Q: What does r2SCAN-D4//ωB97X-D3(BJ) give for the exit-channel complex of the gas-phase In(CH3)3 + Zn(C2H5)2 → In(C2H5)(CH3)2 + Zn(C2H5)(CH3) ligand exchange (total electron spin 0) (remark: not checked against measurements)?
A: The relative enthalpy ΔH at 298 K (isolated reactants taken as zero) is -36.3 kJ/mol.

Task: estimate the r2SCAN-D4//ωB97X-D3(BJ) result for the reactant complex of the gas-phase oxidative addition Pt(acac)2 + HCl → PtH(acac)2Cl (singlet; acac: acetylacetonate) (remark: not checked against measurements).
Answer: relative enthalpy ΔH at 298 K (isolated reactants taken as zero) -30.2 kJ/mol